First-principles data

Crystal, Space group, System, Method, Remark, Result
alpha-Si3N4, P31c, "Zr on Si's site, on the 6c site with 4 N neighbours at a mean 1.74 Å", DD-RSH-CAM, -, emission FWHM at room temperature for hole capture in charge state -1 0.68 eV
wurtzite GaN, -, point defect O(i), HSE06, a lower state may be missing; this method missed its lab check on levels, PL band width W(300 K) for electron capture by the +1 state 0.67 eV